First-principles data

* VCrB2 in Amm2: r²SCAN electronic density of states at the Fermi level N(E$_{F}$) 0.55 per eV per atom
* ErAu in Cmcm: r²SCAN Er–Au nearest-neighbor distance 2.95 Å